Simulation summary

PBE predicts that ScTi3C4 (Cmmm) (+1.5% biaxial strain in the (010) plane) has a density of states within about 0.2 eV of the Fermi level of 0.277 states/eV per atom, an energy relative to the unstrained cell of 7.249 meV/atom and a mean in-plane stress, positive in tension of 6.903 GPa.
PBEsol gives CCrNTa (R3m) (remark: doubtful) a density of states within about 0.2 eV of the Fermi level of 0.265 states/eV per atom, a mean Fermi velocity of 4.437 10⁵ m/s and a spin polarisation near the Fermi level of -36.15 %.
r²SCAN predicts that Zr2AlN (P63/mmc) (+2% biaxial strain in the (0001) plane) has a density of states within about 0.2 eV of the Fermi level of 0.386 states/eV per atom.
PBEsol predicts that Pb3C2Ge (P3m1) (+4.5% uniaxial strain along [0001]) has a density of states within about 0.2 eV of the Fermi level of 0.321 states/eV per atom, an energy relative to the unstrained cell of 8.280 meV/atom and a uniaxial stress, positive in tension of 2.701 GPa.
PBE gives Ge2Si2TaTi3 (Pmmm) (biaxially strained by -1.5% in the (100) plane) (remark: doubtful: the average over energy may be far from the value at the Fermi level itself, and can even change the other way) a density of states within about 0.2 eV of the Fermi level of 0.601 states/eV per atom.
WC gives Br3Li2 (R-3c) (constrained to the Li2I3 lattice) a density of states within about 0.2 eV of the Fermi level of 1.515 states/eV per atom.
r²SCAN predicts that FeB-type titanium monosilicide (biaxially strained by +3.6% in the (001) plane) (remark: doubtful) has a density of states within about 0.2 eV of the Fermi level of 0.296 states/eV per atom.
rev-vdW-DF2 gives MnN2Sn (P3m1) (biaxially strained by +1.5% in the (0001) plane) a density of states within about 0.2 eV of the Fermi level of 0.437 states/eV per atom, a spin polarisation near the Fermi level of -2.03 %, a largest spin moment on one atom of 2.370 μB, an energy relative to the unstrained cell of 4.909 meV/atom and a mean in-plane stress, positive in tension of 3.614 GPa.
RPBE gives YCo2Ge2 (I4/mmm) a density of states within about 0.2 eV of the Fermi level of 0.676 states/eV per atom.
LDA predicts that Bi2FeO6Ru (R3) (remark: not the ground state) has a density of states within about 0.2 eV of the Fermi level of 0.699 states/eV per atom, a spin polarisation near the Fermi level of 28.43 % and a largest spin moment on one atom of 3.645 μB.
r²SCAN gives Nb3ZrN4 (Pm-3m) (remark: doubtful) a density of states within about 0.2 eV of the Fermi level of 0.487 states/eV per atom.
vdW-DF gives Ni3PdSi4 (Pm) a density of states within about 0.2 eV of the Fermi level of 0.277 states/eV per atom.